DFT results

formula	space group	system	functional	remark	result
trigonal CuLaMgP2	P3m1	(11-20) biaxial strain, ε = -0.8%	PBEsol+D3(BJ)	-	E(ε) − E(0) 1.418 meV per atom; mean in-plane stress σ∥ (positive = tensile) -1.462 GPa
rhombohedral dibismuth tritelluride	R-3m	under uniaxial strain of +1.5% in the [11-20] direction	rVV10	-	E(ε) − E(0) 1.083 meV per atom; stress along the uniaxial loading direction (positive for tension) 0.637 GPa
orthorhombic Ir2VTaO8	Immm	(001) biaxial strain, ε = -1%	HSE06	doubtful	E(ε) − E(0) 5.056 meV per atom; mean in-plane stress σ∥ (positive = tensile) -7.752 GPa
orthorhombic GaAl3Mo4Zr4	Amm2	+2.4% (001) biaxial strain, out-of-plane dimension fixed	r2SCAN	doubtful	E(ε) − E(0) 22.03 meV per atom
L12 InNi3	-	under uniaxial strain of +1.2% in the [001] direction	MACE-MPA-0 (machine-learned potential)	-	E(ε) − E(0) 0.732 meV per atom; stress along the uniaxial loading direction (positive for tension) 1.500 GPa
Au2ZnSiS4	Pmn21	-3.6% biaxial strain in the (001) plane	PBEsol	-	E(ε) − E(0) 9.598 meV per atom; mean in-plane stress σ∥ (positive = tensile) -2.483 GPa
MgCdZn2S4	I-42m	+1.5% uniaxial strain along [110]	rMS-RPBEl	-	E(ε) − E(0) 1.301 meV per atom; stress along the uniaxial loading direction (positive for tension) 1.246 GPa
rhombohedral Zn2HgMg2Se5	R3m	under uniaxial strain of +3% in the [11-20] direction	r2SCAN	-	E(ε) − E(0) 3.752 meV per atom; stress along the uniaxial loading direction (positive for tension) 1.558 GPa
rhombohedral scandium(III) iodide	R-3	+3% (0001) biaxial strain, out-of-plane dimension fixed	PET-OMat-S+D3(BJ) (machine-learned potential)	-	E(ε) − E(0) 8.784 meV per atom; mean in-plane stress σ∥ (positive = tensile) 1.130 GPa
rhombohedral ZnMgO2	R3m	under uniaxial strain of -3% in the [11-20] direction	rigid-ion Morse (force field)	-	E(ε) − E(0) 3.388 meV per atom; stress along the uniaxial loading direction (positive for tension) -3.167 GPa
tetragonal aluminium nitride	P42/mnm	(110) biaxial strain, ε = +1%	LDA	-	E(ε) − E(0) 2.918 meV per atom; mean in-plane stress σ∥ (positive = tensile) 4.331 GPa
cubic Y3MgN	Pm-3m	(001) biaxial strain, ε = -3%	PBEsol	-	E(ε) − E(0) 21.95 meV per atom; mean in-plane stress σ∥ (positive = tensile) -5.557 GPa
tetragonal niobium monoarsenide	I41md	+2% (110) biaxial strain, out-of-plane dimension fixed	r2SCAN	-	E(ε) − E(0) 17.63 meV per atom; mean in-plane stress σ∥ (positive = tensile) 7.595 GPa
wurtzite ZnO	P63mc	+6.75% shear strain between [0001] and [1-100]	PBEsol+D3	-	E(ε) − E(0) 3.831 meV per atom; stress in shear 1.496 GPa
tetragonal GaNi2Pd	P4/mmm	(110) biaxial strain, ε = +1.6%	PET-OMat-S (machine-learned potential)	-	E(ε) − E(0) 5.394 meV per atom; mean in-plane stress σ∥ (positive = tensile) 4.197 GPa
orthorhombic Sr3BaSbBr5	Imm2	(010) biaxial strain, ε = -0.8%	BEEF-vdW	-	E(ε) − E(0) 0.768 meV per atom; mean in-plane stress σ∥ (positive = tensile) -0.373 GPa
orthorhombic Ir4Ti3HfY2	C222	under uniaxial strain of +1.6% in the [100] direction	PET-OMAD-S (machine-learned potential)	-	E(ε) − E(0) 2.013 meV per atom; stress along the uniaxial loading direction (positive for tension) 2.125 GPa
YScIn2N4	I-4m2	+4.5% biaxial strain in the (001) plane, other dimensions held	MS0	-	E(ε) − E(0) 49.77 meV per atom; mean in-plane stress σ∥ (positive = tensile) 13.06 GPa
tetragonal NbZrSe4	I-4m2	uniaxially strained by -1.5% along [001], zero transverse strain	PET-OMAD-S (machine-learned potential)	-	E(ε) − E(0) 1.190 meV per atom; stress along the uniaxial loading direction (positive for tension) -1.166 GPa
trigonal K4SeSO6	P3m1	(0001) biaxial strain, ε = -3%	r2SCAN	-	E(ε) − E(0) 6.723 meV per atom; mean in-plane stress σ∥ (positive = tensile) -1.966 GPa
rhombohedral Al3ScInN5	R3m	uniaxially strained by +2.4% along [0001], zero transverse strain	PBEsol	-	E(ε) − E(0) 7.589 meV per atom; stress along the uniaxial loading direction (positive for tension) 8.213 GPa
tetragonal Cu2STe	P-4m2	+2.4% (100) biaxial strain, out-of-plane dimension fixed	MACE-MPA-0 (machine-learned potential)	-	E(ε) − E(0) 9.800 meV per atom; mean in-plane stress σ∥ (positive = tensile) 2.875 GPa
delafossite CuLaO2	-	under uniaxial strain of +1% in the [11-20] direction	MACE-MPA-0 (machine-learned potential)	-	E(ε) − E(0) 0.657 meV per atom; stress along the uniaxial loading direction (positive for tension) 1.143 GPa
half-Heusler TiCoSb	F-43m	+0.8% biaxial strain in the (001) plane	r2SCAN	-	E(ε) − E(0) 2.058 meV per atom; mean in-plane stress σ∥ (positive = tensile) 2.508 GPa
orthorhombic NbTa2AsP2	Amm2	under uniaxial strain of -2% in the [001] direction	MACE-MPA-0 (machine-learned potential)	-	E(ε) − E(0) 4.635 meV per atom; stress along the uniaxial loading direction (positive for tension) -4.660 GPa
CrSi2	Fddd	+1% biaxial strain in the (001) plane	PBEsol	-	E(ε) − E(0) 2.370 meV per atom; mean in-plane stress σ∥ (positive = tensile) 3.212 GPa
orthorhombic AlGa2BP4	Amm2	under uniaxial strain of -1.5% in the [010] direction	MACE-MPA-0 (machine-learned potential)	-	E(ε) − E(0) 1.680 meV per atom; stress along the uniaxial loading direction (positive for tension) -1.950 GPa
rhombohedral AlGaN2	R3m	(0001) biaxial strain, ε = +2.4%	optB88-vdW	-	E(ε) − E(0) 17.07 meV per atom; mean in-plane stress σ∥ (positive = tensile) 9.914 GPa
tetragonal barium molybdate(VI)	-	(001) biaxial strain, ε = -1.5%	PBEsol	-	E(ε) − E(0) 2.533 meV per atom; mean in-plane stress σ∥ (positive = tensile) -1.683 GPa
scheelite-type BaWO4	I41/a	+1.2% shear strain between [110] and [001]	r2SCAN	-	E(ε) − E(0) 0.216 meV per atom; stress in shear 0.343 GPa
K2SrSnS4	I-42m	-1.5% biaxial strain in the (001) plane	PBEsol	-	E(ε) − E(0) 1.951 meV per atom; mean in-plane stress σ∥ (positive = tensile) -0.829 GPa
delafossite CuYO2	R-3m	(0001) biaxial strain, ε = +1.6%	WC	-	E(ε) − E(0) 4.478 meV per atom; mean in-plane stress σ∥ (positive = tensile) 2.885 GPa